{"formula": "Ru3OsTe4Se4", "sg": "C2/m", "xc": "vdW-DF-cx", "remark": "doubtful: it includes the strain energy of another functional's geometry", "alloy formation enthalpy from the P2/m parent compounds OsTeSe and RuTeSe [meV atom⁻¹]": -0.378}